Calculated properties

Formula & Symmetry & Theory & Remark & Result \\
\hline
AuCu & I41/amd & r2SCAN+rVV10 & - & density of states within about 0.2 eV of the Fermi energy 0.271 states/eV per atom; Fermi-surface average of v$_{F}$ 11.78 10⁵ m/s \\
tetragonal InGa$_{6}$Sb$_{7}$ & I$\bar{4}$m2, no. 119 & DFT-PBEsol & without LO-TO splitting & maximum zone-center phonon frequency (no LO-TO splitting) 221 cm-1 \\
Mg2Cd2SSe2Te & Amm2 & DFT (r2SCAN) & - & conduction-band effective mass 0.18 mₑ \\
cubic AgSn$_{2}$ & Fm$\bar{3}$m, no. 225 & vdW-DF & - & V/N 29 Å3/atom \\
orthorhombic SnGe$_{5}$Pb$_{2}$ & Cmm2, no. 35 & PET-OMAD-S (machine-learned potential) & without LO-TO splitting & maximum zone-center phonon frequency (no LO-TO splitting) 231 cm-1 \\
Hf2Nb2CN & Cmmm & PBEsol+DMFT & - & max. long-lived d moment (PM state) 0.070 μ_B; largest instantaneous d-electron local moment 1.698 μ_B; quasiparticle mass enhancement factor m*/m$_{b}$ 1.067 \\
trigonal Pb$_{3}$Sn$_{3}$S$_{2}$Se$_{4}$ & P$\bar{3}$m1, no. 164 & SG4 & - & VRH shear modulus G 31.13 GPa; Young's modulus (Voigt–Reuss–Hill average) 79.13 GPa; C$_{11}$ 97.54 GPa; C$_{12}$ 29.02 GPa; C$_{13}$ 46.15 GPa; C$_{33}$ 81.06 GPa \\
tetragonal PrOF & P4/nmm, no. 129 & hybrid DFT (HSE06) & - & V/N 13 Å3/atom \\